Calculated properties

rev-vdW-DF2 run on CH3N adsorbed on Co/Si-terminated CoSi2(110) finished: shortest bond from adsorbate N to surface Si = 1.75 Å, C-H bond length within the adsorbate = 1.10 Å, C-N bond length within the adsorbate = 1.46 Å
rev-vdW-DF2 run on SiH2N(CH3)2 adsorbed on Ni/Si-terminated NiSi(111) finished: shortest bond from adsorbate N to surface Si = 1.95 Å, shortest bond from adsorbate Si to surface Ni = 2.24 Å, shortest bond from adsorbate Si to surface Si = 2.75 Å, C-N bond length within the adsorbate = 1.49 Å, N-Si bond length within the adsorbate = 1.91 Å, Si-H bond length within the adsorbate = 1.50 Å